{"formula": "cubic yttria", "sg": "Ia-3, No. 206", "case": "Nb_Y center, on the 8a site with 6 O neighbours at a mean 2.28 Å", "xc": "r2SCAN", "remark": "this charge state isn't settled", "distance from the Nb atom to its nearest neighbour, O (charge -2) [Å]": 2.24, "displacement of the Nb atom from the lattice site (charge -2) [Å]": 0.18}
{"formula": "HfO2", "sg": "Pca21", "case": "F on O's site, in its lowest form at each charge", "xc": "HSE06", "remark": "not checked against measurements", "relaxation volume (charge +1, Fermi level at the valence band top) [Å³]": 0.7, "relaxation volume (charge +1, Fermi level at the conduction band bottom) [Å³]": 2.1, "slope of the formation energy with tensile biaxial strain in the (001) plane (charge +1, Fermi level at the valence band top) [meV/%]": -11, "slope of the formation energy with tensile strain under uniaxial stress along [100] (charge +1, Fermi level at the valence band top) [meV/%]": -24}
{"formula": "amorphous multicomponent oxide with In, Ga and Zn cations in a mole ratio of 2:1:1", "case": "In atom (bonded to 6 O at 2.08 to 2.38 Å), defect-free, quenched sample 1", "xc": "r2SCAN", "remark": "such values missed their lab check, which had only other elements; a learned potential made the glass", "quadrupole coupling C_Q of ¹¹⁵In [MHz]": 207, "field-gradient asymmetry η": 0.56}
{"formula": "gas-phase dissociative electron attachment e⁻ + SiCl3(OMe) → SiCl2(OMe) + Cl⁻", "xc": "r²SCAN-D4//ωB97X-D3(BJ)", "remark": "not checked against measurements", "thermochemical threshold energy at 0 K [eV]": 1.11}
{"formula": "bare, unpassivated (100) TiN", "case": "C atom (bonded to 3 H and C) of intact adsorbed acetic acid, coverage 0.86 per nm²", "xc": "PBEsol ΔSCF on r²SCAN+rVV10 geometries", "remark": "its lab check passed, but had no case like this; the hole is probably overscreened in this small cell; a charge-transfer final state, so the main line may lie higher", "core-level C 1s binding energy (from the Fermi level, calibrated to one measured line) [eV]": 286.77}
{"formula": "YMg4Cu", "sg": "Cmmm", "case": "r2SCAN structure, axes c < a < b", "xc": "r²SCAN + spin-orbit coupling", "ballistic conductance per area (across the (001) plane) [×10¹⁵ S/m²]": 0.462, "ballistic conductance per area (across the (100) plane) [×10¹⁵ S/m²]": 0.301, "ballistic conductance per area (across the (010) plane) [×10¹⁵ S/m²]": 0.270, "ballistic conductance per area (across the (110) plane) [×10¹⁵ S/m²]": 0.296, "ballistic conductance per area (across the (101) plane) [×10¹⁵ S/m²]": 0.468, "ballistic conductance per area (across the (011) plane) [×10¹⁵ S/m²]": 0.462}
{"formula": "amorphous InGaZnO4 (cooled at 270 K/ps)", "case": "O atom (bonded to 1 In, 1 Ga and 2 Zn; 3.35 Å from the defect) at interstitial H (charge -1; as a hydroxyl; nearest metals Ga at 2.2 Å, In at 2.6 Å, In at 2.6 Å, Zn at 2.9 Å and In at 3.4 Å)", "xc": "HSE06 on r²SCAN geometries", "remark": "such values missed their lab check; a learned potential made the glass; it may ionize in a larger cell; metals trap two of the electrons, and in HSE06 such forms are almost never as stable as charge +1", "quadrupole coupling C_Q of ¹⁷O [MHz]": -2.55}
{"formula": "ZnTe", "sg": "F-43m", "case": "Hf on Zn's site, in the growth that favours it most, with chemical potentials relative to the elements of -0.92 eV for Hf and -0.06 eV for Zn", "xc": "r²SCAN+rVV10 with HSE06 band edges", "remark": "an unsure finite-size correction; not checked against measurements", "formation energy with Fermi level at valence band top (charge -4) [eV]": 12.23}
{"formula": "clean β-Si₃N₄(0001) slab", "case": "C atom (in CH3; bonded to 3 H, and to Si of the surface) of reacted SiMe3(NMe2) (split into C4H11NSi (on N and Si), H (on N) and CH3 (on Si)), coverage 0.67 per nm²", "xc": "r²SCAN ΔSCF on r²SCAN+rVV10 geometries", "remark": "not checked against measurements; the surface is metastable, as it has a lower form; other products may be lower", "core-level C 1s binding-energy shift (relative to C bonded to 3 H and Si in gaseous SiMe3(NMe2)) [eV]": -0.50, "initial-state part of the C 1s shift (relative to C bonded to 3 H and Si in gaseous SiMe3(NMe2)) [eV]": 0.96, "final-state (screening) part of the C 1s shift (relative to C bonded to 3 H and Si in gaseous SiMe3(NMe2)) [eV]": -1.46}
{"formula": "the gas-phase dissociative ionization e⁻ + SiH(OMe) → SiH + OCH3⁺ (rearranged) + 2 e⁻", "xc": "CCSD(T)//ωB97X-D3(BJ)", "remark": "not checked against measurements", "thermochemical threshold energy at 0 K [eV]": 11.82}
{"formula": "the reaction CCN* → CN* + C* on Al/Rh-terminated RhAl(110)", "xc": "rev-vdW-DF2", "remark": "this method missed its lab check; the surface itself rearranges; a lower path, on which other bonds change too, may exist", "activation barrier from the adsorbed reactant [eV]": 1.64}
{"formula": "vacuum-separated ZrO₂ (100) slab containing 6 cation layers and constructed from the monoclinic structure (space group P21/c)", "case": "with 2 NH3 taken up on each face per 28 Å² cell", "xc": "r²SCAN on r²SCAN+rVV10 geometries", "remark": "not checked against measurements; sensitive to the arrangement of H", "magnitude of the difference between its faces' vacuum levels [eV]": 0.00}